{"compound": "BSb (boron antimonide)", "space_group": "P6₃mc", "method": "PBEsol", "E_f [eV atom⁻¹]": 0.37}
{"compound": "ordered AlTe₀.₂₅Se₀.₅S₀.₂₅", "space_group": "R3m", "method": "PBE+D3(BJ)", "E_f [eV atom⁻¹]": -0.59}
{"compound": "PtCo2Si6", "space_group": "Immm", "method": "PBEsol", "E_f [eV atom⁻¹]": -0.57}
{"compound": "Cd₅Ge₃O₈", "space_group": "Cm", "method": "r²SCAN", "remark": "doubtful: it includes the strain energy of another functional's geometry", "E_f [eV atom⁻¹]": -1.00}
{"compound": "IrCo₂", "space_group": "P3̄m1", "method": "PBE", "remark": "not the ground state; doubtful: it includes the strain energy of another functional's geometry", "E_f [eV atom⁻¹]": 0.09}
{"compound": "Hg2SeTe", "space_group": "R-3m", "method": "PBEsol", "E_f [eV atom⁻¹]": -0.07}
{"compound": "wurtzite GaP", "space_group": "P63mc", "method": "PBEsol", "E_f [eV atom⁻¹]": -0.40, "experiment": "GaP (F-43m): formation enthalpy -0.523 eV/atom"}
{"compound": "Sc2GeSiO7", "space_group": "Cm", "method": "revTPSS", "remark": "doubtful: it includes the strain energy of another functional's geometry", "E_f [eV atom⁻¹]": -2.89}